Computed values

Crystal  Case  Theory  Remark  ΔEB(Zn 1s, initial state) with respect to the pristine-film Zn average [eV]  Initial-state chemical shift of the Zn 1s XPS binding energy from the same atom's defect-free value [eV]
non-crystalline InGaZnO4  Zn atom (bonded to 4 O; 4.00 Å from the defect) at an O vacancy (charge 0; the missing O was bonded to 1 In and 2 Ga; nearest metals Ga at 1.9 Å, In at 2.2 Å, Ga at 3.0 Å, In at 3.0 Å and Zn at 3.5 Å)  r²SCAN  not checked against measurements; a learned potential made the glass; includes a lasting rearrangement of the glass; with the core hole its sign may differ  0.28  0.07